Calculated properties

HSE06 run on ScCsS2 [R-3m, rhombohedral] finished: theoretical smallest direct gap = 3.459 eV, hole mass (harmonic mean over directions) = 0.514 m_e
PBE0 run on InCuI4 [C2/m, monoclinic] finished: theoretical smallest direct gap = 1.626 eV
r2SCAN run on C13H11Br2N2Sb [Cm, monoclinic], at 4 GPa finished: theoretical smallest direct gap = 2.215 eV
r2SCAN run on Ca5Bi2O2 [P4/mmm] finished: theoretical smallest direct gap = 1.025 eV
B3LYP run on cubic TiBaO3 finished: theoretical smallest direct gap = 3.618 eV; vs expt.: band gap 3.41 eV (thermal gap from high-temperature equilibrium conductivity (above 600 C), conductivity minimum vs PO2)
mBJ run on double perovskite Ba2YSbO6 [Fm-3m], +4.5% shear strain between [110] and [001] finished: theoretical smallest direct gap = 5.324 eV
HSE06 run on ordered Sr0.25Ca0.75Po [Pm-3m, cubic] finished: theoretical smallest direct gap = 2.165 eV, median energy of the optical transitions = 5.169 eV
PBEsol run on Ga8N2AsP3Sb2 [C2, monoclinic] finished: theoretical smallest direct gap = 0.709 eV